DFT results

1. bare TiN(100) vs. amorphous Al2O3 (7.2 OH nm⁻²), initial uptake of bis(cyclopentadienyl)dihydridomolybdenum after the inhibitor bis(dimethylamino)dimethylsilane (100 Pa; a full layer wherever it stays), precursor partial pressure 10 Pa: transition-state theory on optB88-vdW//r2SCAN+rVV10 (no better than guessing on published processes) (remark: r2SCAN+rVV10 missed its lab check on sticking probabilities; first steps on ideal surfaces, not a film's selectivity; one patch of a glass that a learned potential made; the slab has a lower form; this approach missed its lab check on selectivity; uptake on TiN(100) may be too low) log10 of the uptake rate on TiN(100) over that on Al2O3 at 150 °C 1.6